Simulation summary

Co1 Si2 Tc1 Th1 [I-4m2, #119] was studied in r²SCAN, where its magnetization M equals 0.0 μB per atom. Al4 Be2 Ga2 O11 [C2/c, #15] was studied in r²SCAN, where its volume per atom equals 9 A^3/atom. Within r²SCAN, Pa1 Pt3 [Pm-3m, #221] is found to have an E_form of -0.9 eV per atom. Within a learned potential, in random cells that it relaxed and DFT didn't, Ti4MoN5 [I4/m] (pair: Mo Ti) is found to have a MLFF-predicted energy of ordering for MLFF-relaxed structures not relaxed in DFT of -3 meV atom⁻¹. Within rev-vdW-DF2, Cs1 Li1 O1 [P4/nmm, #129] is found to have a magnetization M of 0.0 μB per atom. The (010) surface of La3Si [Cmcm] was studied in r²SCAN, where its surface energy σ equals 0.7 J/m². A neutral Nb vacancy in YNb3O6 [P6322] (Nb-rich) was studied in r²SCAN, where its defect formation enthalpy ΔHf equals 3.7 eV. Ba8 O24 Re2 W3 [R-3m, #166] was studied in r²SCAN, where its equilibrium crystal shape (ECS) elongation equals 1, its flatness of the crystal's equilibrium form equals 1.17, its proportion of the equilibrium particle surface occupied by the dominant facet type equals 63 %, its mean surface energy of the equilibrium morphology equals 0.50 J/m², its 5 nm particle formation energy equals -2.628 eV per atom and its sphericity Ψ of the equilibrium particle shape equals 0.84. Lu15MgTi7TaO40 [P1] was studied in r²SCANh, where its computed VBM–CBM gap equals 4.3 eV. Cd1 Mg2 Te4 Zn1 [P-42m, #111] was studied in r²SCAN+rVV10, where its bulk elastic modulus equals 43 GPa. A hydrogen interstitial (H_i) in Mo3 Nb4 O14 Rb4 [P-6, #174] was studied in r²SCAN, against HSE06's band edges, where its donor ionization energy ΔED from the conduction band edge equals 1.31 eV, its EA − EV equals 0.56 eV, its min(ET − EV, EC − ET) for the deepest defect level equals 0.56 eV and its defect formation energy of interstitial hydrogen in the +1 charge state for EF at the top of the valence band equals 2.01 eV. As2 Ir4 Si3 Te3 [C2, #5] was studied in r²SCAN+rVV10, where its modulus of rigidity equals 98 GPa and its Young's modulus E equals 242 GPa. Within r²SCAN, O4 Sb1 Tl1 [P2_1/c, #14] is found to have a computed min. direct gap of 0.71 eV. Within r²SCAN, ZnAlCrS4 [P3m1] (remark: the magnetic order is undecided) is found to have a magnetization M of 0.4 μB per atom. W3Te4Se2 [C2/c] was studied in r²SCAN+rVV10, where its E_form equals -0.2 eV per atom. Within MS2, Ir5 Si3 [R-3m, #166] is found to have an E_form of -0.5 eV per atom.